## Ni(CH$_{2}$CHCH$_{2}$)(CH$_{2}$CHCH) adspecies on the Al termination of NiAl(100)
rev-vdW-DF2 results
shortest Ni-Al distance (adsorbate Ni, surface Al): 2.31 Å
minimum Ni-Ni bond length between adsorbate and surface: 2.70 Å
shortest C-Al distance (adsorbate C, surface Al): 1.99 Å
maximum C–C bond distance in the adsorbate: 1.55 Å
longest intra-adsorbate Ni-C bond length: 2.29 Å